{"compound": "AuIn2Sn2Sb", "space_group": "R-3m, no. 166", "system": "(11-20) face, 10.8 Å film", "method": "WC", "work function [eV]": 4.16}
{"compound": "ordered Cd0.4Zn0.6Se0.4Te0.6", "space_group": "Cm, no. 8", "method": "N12-SX", "calculated band gap [eV]": 1.75}
{"compound": "Hf4Ti2Al3C3", "space_group": "C2/c, no. 15", "system": "B dopant on a C site (site 2 of 2), 1 in 6", "method": "DFT-HSE06", "substitution energy [eV]": 1.37}
{"compound": "ZrPd9Sb2", "space_group": "P4/mmm, no. 123", "system": "neutral O interstitial defect, 24-atom cell", "method": "AM05", "density of states within about 0.4 eV of the Fermi level [states/eV per atom]": 0.437}
{"compound": "2H-BaNiO3", "system": "Cd dopant on a Ni site, 1 in 6", "method": "vdW-DF", "remark": "doubtful: it includes the strain energy of another functional's geometry", "substitution energy [eV]": 2.95}
{"compound": "LiAgCuTaTe4", "space_group": "P222", "method": "DFT-r2SCAN", "electron effective mass [m_e]": 1.04}
{"compound": "Eu2PBr", "space_group": "R-3m, no. 166", "system": "(10-10) face, 7.3 Å film", "method": "DFT-HSE06", "magnetic moment [μB/atom]": 3.50}
{"compound": "Pd6Ge2Sb", "space_group": "P-62m, no. 189", "system": "(10-10) face, 6.2 Å film", "method": "HSE03", "remark": "doubtful: it includes the strain energy of another functional's geometry", "surface energy [J/m2]": 1.31}
{"compound": "Ta5Ru6Pt", "space_group": "C2/m, no. 12", "system": "neutral Ru vacancy (next to 1 Pt, 5 Ru and 7 Ta), 24-atom cell", "method": "DFT-r2SCAN", "mean outward shift of the defect site's first shell of neighbours [Å]": -0.033, "largest shift of a host atom [Å]": 0.187}
{"compound": "ScVB4", "space_group": "P6/mmm", "system": "(11-20) surface, 9.1 Å film", "method": "DFT-r2SCAN", "surface energy [J/m2]": 3.35}
{"compound": "ordered HfTaTe1.5S0.5Se2", "space_group": "Cm, no. 8", "method": "rev-vdW-DF2", "formation energy [eV/atom]": -0.90}
{"compound": "MgCdZnSe3", "space_group": "P3m1, no. 156", "system": "I dopant on a Se site (next to 1 Cd and 3 Mg), 1 in 12", "method": "DFT-HSE06", "remark": "doubtful: it includes the strain energy of another functional's geometry", "substitution energy [eV]": 2.10}